Compound & Space group & Case & Functional & Result \\
\hline
KTaO3 & Pm-3m & +2.4% biaxial strain in the (111) plane & DFT (PBE) & lowest optical phonon at the zone centre (negative if imaginary) -143.4 cm⁻¹ \\
IrRhCo$_{2}$ & No. 8 & -1% [010] uniaxial strain & DFT (PBEsol) & longest distance from Rh to its first shell of neighbours 2.624 Å; mean transverse strain 0.240 % \\